Computed values

At the DFT-r2SCAN level, the (100) surface of Zn₂Cr₃O₈ (C2/m, no. 12) (9.5 Å film) shows an electron affinity of 5.4 eV.

According to DFT-HSE06, the (010) surface of Mn₂Ta₂O₇ (C2/m, no. 12) (8.9 Å film) (remark: not the ground state) has an electron affinity of 2.5 eV.

According to HISS, a freestanding sheet of Sn₂Mo₂S₅Se₃ (Cm, no. 8) (1 layer) (remark: doubtful) has an electron affinity of 5.0 eV.

Experiment gives CuI (F-43m) an electron affinity of 3 eV. According to BLYP, the (110) surface of γ-CuI (8.4 Å film) has an electron affinity of 2.7 eV.

According to r²SCAN+D3(BJ), the (010) surface of Cu2GeS2Se (Imm2) (11.2 Å film) has an electron affinity of 4.5 eV.

At the DFT-PBEsol level, the (100) surface of SrV3O8 (C2/m) (4.3 Å film) shows an electron affinity of 5.4 eV.

According to DFT-PBEsol, the (10-10) surface of BaMnP₂Se₈ (P-3, no. 147) (10.5 Å film) has an electron affinity of 5.1 eV.

As measured, CdSe (hexagonal, P63mc) has an electron affinity of 4.95 eV. According to DFT-r2SCAN, the (100) surface of CdSe (Pmmn) (4.3 Å film) has an electron affinity of 3.8 eV.

According to DFT-PBEsol, the (010) surface of In₃Al₂N₃P₂ (Cm, no. 8) (7.2 Å film) has an electron affinity of 4.3 eV.

According to MGGAC, the (11-20) surface of Ca2AuO2Br (R-3m) (3.8 Å film) has an electron affinity of 1.3 eV.

According to r²SCAN+D3(BJ), a freestanding sheet of PbMn₂Br₆ (C2/m, no. 12) (2 layers) has an electron affinity of 3.7 eV.

At the HISS level, the (110) surface of CdHgTe₂ (I-42d, no. 122) (13.8 Å film) shows an electron affinity of 4.1 eV.